First-principles data

| Compound | Symmetry | Case | Functional | Result |
|---|---|---|---|---|
| CCu3Hg | R-3m | gold replacing mercury (Au_Hg), 1/7 substitution | PBE | lattice constant a 5.667 Å; lattice constant c 6.890 Å; mean distance from the doped site to its 12 nearest neighbours 2.791 Å; change in volume per atom -0.827 % |
| AlGaO3 | R3c | zinc replacing gallium (Zn_Ga), 1/8 substitution | PBE | lattice constant a 4.944 Å; lattice constant c 13.36 Å; mean distance from the doped site to its 6 nearest neighbours 2.096 Å; change in volume per atom 0.452 % |
| BiI2LaO2 | P4mm | - | PBE+D3(BJ) | lattice constant a 4.078 Å; lattice constant c 9.049 Å; density 6.993 g/cm³; mean distance to the nearest neighbour 2.720 Å; mean spacing of the layers 9.049 Å |
| Ge2N4Si | Pm | oxygen replacing nitrogen (O_N) (site 1 of 8), 1/16 substitution | LDA | lattice constant a 8.041 Å; lattice constant b 3.005 Å; lattice constant c 7.914 Å; mean distance from the doped site to its 3 nearest neighbours 1.879 Å; change in volume per atom 1.661 % |
| ordered Ga0.8Al0.2P0.2As0.8 | Cm | antimony replacing arsenic (Sb_As) (site 3 of 4), 1/12 substitution | PBE | lattice constant a 7.013 Å; lattice constant b 4.050 Å; lattice constant c 16.69 Å; mean distance from the doped site to its 4 nearest neighbours 2.615 Å; change in volume per atom 1.663 % |
| AlInO3 | R-3 | chlorine replacing oxygen (Cl_O), 1/24 substitution | r²SCAN | lattice constant a 5.171 Å; lattice constant c 14.32 Å; mean distance from the doped site to its 3 nearest neighbours 2.346 Å; change in volume per atom 4.229 % |
| Ga3AlO6 | R3 | - | r²SCAN | lattice constant a 4.927 Å; lattice constant c 13.31 Å |
| SiC | Imm2 | N substituting for C, under -3% of biaxial strain in the (110) plane, 12.5% N | PBEsol | lattice constant a 2.990 Å; lattice constant b 3.107 Å; lattice constant c 4.228 Å; mean distance from the doped site to its 4 nearest neighbours 1.891 Å; change in volume per atom -0.215 % |
| TaMoS4 | Pm | - | PBE+D3(BJ) | lattice constant a 5.613 Å; lattice constant b 3.233 Å; lattice constant c 6.170 Å; density 6.311 g/cm³; mean distance to the nearest neighbour 2.420 Å; β of the conventional cell 107.8 ° |
| ordered MgGe0.5Si0.5N2 | Pc | sulfur replacing nitrogen (S_N) (site 1 of 4), S doping level: 12.5% | r²SCAN | lattice constant a 5.198 Å; lattice constant b 6.626 Å; lattice constant c 5.650 Å; mean distance from the doped site to its 2 nearest neighbours 2.307 Å; change in volume per atom 9.123 % |
| B2GaP3 | I-4m2 | - | PBE | lattice constant a 3.398 Å; lattice constant c 14.97 Å |
| CdSnPBi | R3m | - | PBE | lattice constant a 4.482 Å; lattice constant c 22.41 Å |